Computed values

When Au4H4SeS3 (Cm) is calculated with rVV10, the ⟨dNN⟩ for S is 1.368 Å and the ⟨dNN⟩ for Se is 1.505 Å.
We ran r²SCAN on Bi2AsSeS (C2/m) and found that its ⟨dNN⟩ for S is 2.543 Å and its ⟨dNN⟩ for Se is 2.754 Å.
When monoclinic NaLa2TaS6 (P2_1/c) is calculated with r²SCAN, the ⟨dNN⟩ for S is 2.449 Å.
We ran r²SCAN on FrTl2NbSe3S (Cm) and found that its ⟨dNN⟩ for S is 2.261 Å and its ⟨dNN⟩ for Se is 2.420 Å.
When monoclinic Cs4H4SeS3 (Cm) is calculated with r²SCAN, the ⟨dNN⟩ for S is 1.344 Å and the ⟨dNN⟩ for Se is 1.468 Å.
When Ba3GeS3O2 (Cmm2) is calculated with r²SCAN, the ⟨dNN⟩ for S is 2.491 Å.
We ran r2SCAN+D3(BJ) on monoclinic AgGaP2Se4S2 (C2) and found that its ⟨dNN⟩ for S is 2.029 Å and its ⟨dNN⟩ for Se is 2.200 Å.
When monoclinic Na3TaSeS3 (Cm) is calculated with r²SCAN, the ⟨dNN⟩ for S is 2.275 Å and the ⟨dNN⟩ for Se is 2.405 Å.
When YCuSnSe2S (Cc) is calculated with PBEsol, the ⟨dNN⟩ for S is 2.285 Å and the ⟨dNN⟩ for Se is 2.443 Å.
When orthorhombic NaLi2Se2S7 (Imm2) is calculated with r²SCAN, the ⟨dNN⟩ for S is 2.076 Å.
When monoclinic Ba2Se5S (C2) is calculated with r²SCAN, the ⟨dNN⟩ for S is 2.238 Å and the ⟨dNN⟩ for Se is 2.318 Å.
When monoclinic Au4H4Se3S (Cm) is calculated with rVV10, the ⟨dNN⟩ for S is 1.366 Å and the ⟨dNN⟩ for Se is 1.501 Å.